α-AlF3(11-20), reaction Al* + 3 F* + HBr(g) → Al vacancy + AlF2Br(g) + HF(g) at a top Al atom (originally bonded to 5 F), 1.39 nm² cell
functional: r2SCAN+rVV10
remark: this method missed its lab check on which materials etch
overall reaction energy per atom removed: 4.50 eV

fluorinated m-HfO2(-111) with 18.3 F/nm², reaction Hf* + 4 F* + 2 SiH4(g) → Hf vacancy + HfH2F2(g) + 2 SiH3F(g) at a top Hf atom (originally bonded to 6 F; already out on the surface, 6.3 Å from its lattice site), 1.31 nm² cell of a rebuilt version of the surface
functional: HSE06-D3(BJ)//r2SCAN+rVV10
remark: r2SCAN+rVV10 missed its lab check on which materials etch; the surface has many rebuilt forms, and lower ones may exist; the surface is metastable, as it has a lower form
overall reaction energy per atom removed: 4.57 eV

InF3 surface with (01-12) orientation, reaction In* + 3 F* + 2 Htfac(g) → In vacancy + InF(tfac)2(g) + 2 HF(g) (tfac = trifluoroacetylacetonate) at a top In atom (originally bonded to 6 F), 1.17 nm² supercell
functional: RPBE//r2SCAN+rVV10
remark: r2SCAN+rVV10 missed its lab check on which materials etch
overall reaction energy per atom removed: 2.70 eV

amorphous ZrF4 (a-ZrF4), reaction Zr* + 4 F* + 4 HI(g) → Zr vacancy + ZrI4(g) + 4 HF(g) at a top Zr atom (originally bonded to 6 F), 1.39 nm² supercell
functional: rev-vdW-DF2//r2SCAN+rVV10
remark: r2SCAN+rVV10 missed its lab check on which materials etch; one site of one small amorphous model
overall reaction energy per atom removed: 3.71 eV

amorphous HfF4 (a-HfF4), reaction Hf* + 4 F* + 4 C2H6(g) → Hf vacancy + Hf(C2H5)4(g) + 4 HF(g) at a top Hf atom (originally bonded to 6 F), 1.39 nm² supercell
functional: rev-vdW-DF2//r2SCAN+rVV10
remark: r2SCAN+rVV10 missed its lab check on which materials etch; one site of one small amorphous model
overall reaction energy per atom removed: 12.12 eV

HfF4 surface with (-111) orientation, reaction Hf* + 4 F* + 3 H(Me2amd)(g) → Hf vacancy + HfF(Me2amd)3(g) + 3 HF(g) (Me2amd = N,N'-dimethylacetamidinate) at a top Hf atom (originally bonded to 6 F), 1.78 nm² supercell
functional: rev-vdW-DF2//r2SCAN+rVV10
remark: r2SCAN+rVV10 missed its lab check on which materials etch
overall reaction energy per atom removed: 3.66 eV

fluorinated bixbyite Y2O3(111), with 3.1 F per nm², reaction Y* + 3 F* + 2 Ga(NMe2)3(g) → Y vacancy + YF(NMe2)2(g) + 2 GaF(NMe2)2(g) at a top Y atom (originally bonded to 3 O and 3 F), 1.94 nm² cell
functional: rev-vdW-DF2//r2SCAN+rVV10
remark: r2SCAN+rVV10 missed its lab check on which materials etch
overall reaction energy per atom removed: 9.23 eV

bulk ScF3 in Pm-3m, etch reaction ScF3(s) + CH3CN(g) → ScF3(CH3CN)(g)
functional: rev-vdW-DF2//r2SCAN+rVV10
remark: only r2SCAN+rVV10 has a lab check's verdict
overall reaction energy per atom removed: 2.04 eV

PdCl2 (bulk) in Pnnm, etch reaction PdCl2(s) + THF(g) → PdCl2(THF)(g)
functional: rev-vdW-DF2//r2SCAN+rVV10
remark: only r2SCAN+rVV10 has a lab check's verdict
overall reaction energy per atom removed: 1.50 eV

SnF4 (bulk) in I4/mmm, etch reaction SnF4(s) + 3 H2O(g) → SnF(OH)3(g) + 3 HF(g)
functional: ωB97M-V//r2SCAN+rVV10
remark: only r2SCAN+rVV10 has a lab check's verdict
overall reaction energy per atom removed: 2.68 eV